loss of one F atom from adsorbed Al(C2H5)F to the surface, forming Al(C2H5)* and F*, on Al-terminated Al3Ta(110)
functional: rev-vdW-DF2
transition-state Al–F bond length for the bond being broken: 2.59 Å
abs(ν_imag) at the TS, rigid slab: 98 1/cm
net Bader charge of the adsorbate at the transition state: -0.58 e
zero-point energy correction to the forward activation energy: -0.02 eV

Al–F bond cleavage in adsorbed Al(CH3CH(CH2)CH3)F to give adsorbed Al(CH3CH(CH2)CH3) and F on Al/Rh-terminated RhAl(110)
functional: rev-vdW-DF2
transition-state Al–F bond length for the bond being broken: 2.60 Å
abs(ν_imag) at the TS, rigid slab: 121 1/cm
net Bader charge of the adsorbate at the transition state: 0.16 e
zero-point energy correction to the forward activation energy: -0.01 eV